First-principles data

HgCd4STe4 in R3m by r2SCAN (remark: without LO-TO splitting) => top optical phonon 265 cm-1
BaNiZnAl2 in I4mm by r2SCAN => lowest optical phonon at the zone centre (negative if imaginary) 97.28 cm⁻¹
TaTi2 in Cmmm by PET-OMat-S (machine-learned potential) => lowest optical phonon at the zone centre (negative if imaginary) -94.35 cm⁻¹
In2SnSTe2 in P3m1, on the lattice of In2GeSTe2 by LDA (remark: without LO-TO splitting) => top optical phonon 182 cm-1
La4SiSeS2 in P2/m by rSCAN (remark: doubtful: it includes the strain energy of another functional's geometry) => energy of formation -2.0 eV/atom
AgHfPd2 in P4/mmm by PBEsol => bulk modulus 167 GPa
GaAlAsBi in R3m by TASK => density of states within about 0.2 eV of the Fermi level 0.029 states/eV per atom
LaPdIn3 in I4mm by r2SCAN => energy of formation -0.7 eV/atom
wurtzite zinc oxide, under +5.4% shear between [1-100] and [11-20] by CHGNet 0.3.0 (machine-learned potential) => energy relative to the unstrained cell 3.659 meV/atom, shear stress 1.812 GPa
Au3Ag3Sn2 in P-6m2 by SevenNet-l3i5 (machine-learned potential) => lowest optical phonon at the zone centre (negative if imaginary) 11.51 cm⁻¹
Cs2KLa3Te3Se3 in P1 by PBEsol => static permittivity 14
CsLiMnTe2 in I-4m2, +1.6% (001) biaxial strain, out-of-plane dimension fixed by PBEsol (remark: not the ground state) => theoretical band gap 0.5 eV